Task: estimate the HSE06 result for C₁₄H₁₄Br₂N₄Pb (P2/c, #13).
Answer: calculated band gap E_g 2.93 eV

Q: What does HSE06 give for Sr₂Zn₃F₁₀ (C2/m, #12)?
A: The calculated band gap E_g is 6.80 eV.

Q: What does HSE06 give for BaSnGe (P6₃/mmc, #194)?
A: The calculated band gap E_g is 0.00 eV.

Task: estimate the HSE06 result for Y2TiS5 (Pnma).
Answer: calculated band gap E_g 1.70 eV